DFT results

We ran HSE06+D3(BJ) on ZnIn2GeO6 (space group P-3m1) and found that its computed direct gap Eg,dir is 0.740 eV.
We ran HISS on Zn3TeS2 (space group I212121, No. 24) (biaxial ε∥ = +2%, (001) plane) and found that its computed direct gap Eg,dir is 2.363 eV.